Computed values

| Formula | Symmetry | System | Functional | Remark | Substitutional energy [eV] |
|---|---|---|---|---|---|
| InSbSe | - | Pb(Sb) (site 2 of 2) in a sheet, 1 in 12 | MACE-MPA-0 (machine-learned potential) | - | 0.19 |
| tetragonal Ga9Sc2Ti | #123 | Al(Ga) (site 4 of 4), 1 in 18 | vdW-DF2 | doubtful: it includes the strain energy of another functional's geometry | -0.30 |
| cubic inverse perovskite Ca3GeO | - | Sb(Ge), 1 in 8 | MACE-MPA-0+D3(BJ) (machine-learned potential) | - | -0.90 |
| orthorhombic B2SiTa5 | #69 | Ge(Si), 1 in 4 | MACE-MPA-0 (machine-learned potential) | - | 0.77 |
| CaMgTi2O6 | R3 | Ga substituting for Mg, 1 in 4 | HSE06 | - | 4.02 |
| Heusler Co2MnSi | - | Ca(Mn), 1 in 8 | PET-OMat-S (machine-learned potential) | - | 2.06 |
| trigonal Te6Zr5 | #164 | Mg(Zr) (site 1 of 4), 1 in 15 | HSE06 | - | 1.90 |
| tetragonal AgInTiZn | #99 | Sn(In), 1 in 8 | HSE06 | - | 0.10 |
| tetragonal AlAs2B | #115 | Se(As) (next to 2 Al and 2 B), 1 in 16 | PBEsol | doubtful | 0.46 |
| rhombohedral silver indium selenide | #166 | Pt(In), 1 in 7 | HSE06 | - | 0.56 |
| trigonal Cd3Mg3S4Te2 | #156 | I(Te) (next to 1 Cd and 3 Mg), 1 in 8 | HSE06 | doubtful: it includes the strain energy of another functional's geometry | 0.85 |
| monoclinic IrSi2Y2 | #12 | Ni(Si) (next to 1 Ir, 1 Si and 7 Y), 1 in 12 | r²SCAN | - | 1.27 |
| RbCdCO3F | P-6c2 | Cs substituting for Rb, 1 in 6 | optB88-vdW | doubtful: it includes the strain energy of another functional's geometry | 0.04 |
| orthorhombic CHf2N5Zr4 | #47 | O(N) (site 1 of 3), 1 in 20 | PBEsol | - | -1.35 |
| monoclinic lithium titanium pyrophosphate | #4 | Ge(P) (site 2 of 2), 1 in 8 | PBEsol | - | 1.06 |
| monoclinic Ge3Si2Sn3 | #6 | Sb(Sn) (next to 1 Ge, 1 Si and 2 Sn), 1 in 12 | vdW-DF2 | doubtful: it includes the strain energy of another functional's geometry | 0.04 |
| orthorhombic Co2Cu5Pt | #65 | Ru(Co) (next to 2 Co and 10 Cu), 1 in 8 | LDA | doubtful: it includes the strain energy of another functional's geometry | 0.52 |
| Fr3HCl2 | P-3m1 | Cs substituting for Fr (next to 3 Cl and 3 H), 1 in 12 | r²SCAN+D3(BJ) | - | -0.14 |
| Fe5Al8 | I-43m | As substituting for Al (12-fold site), 1 in 16 | r²SCAN+rVV10 | doubtful: it includes the strain energy of another functional's geometry | 0.96 |
| orthorhombic PtSr2Zn7 | #21 | Au(Zn) (site 4 of 5), 1 in 21 | MACE-MPA-0 (machine-learned potential) | - | -0.93 |
| In3Ga5P7As | Pmm2 | Al substituting for Ga (site 4 of 5), 1 in 10 | r²SCAN | - | -0.41 |
| scheelite-type BaWO4 | I41/a | Ag substituting for W, 1 in 4 | LDA | doubtful: it includes the strain energy of another functional's geometry | 14.23 |
| monoclinic Cd3Hg2S7Zn2 | #8 | Ga(Hg) (site 1 of 2), 1 in 6 | SevenNet-0 (machine-learned potential) | - | -1.48 |
| monoclinic CuHf2NaSe5 | #11 | Zn(Cu), 1 in 4 | PBEsol | - | 0.14 |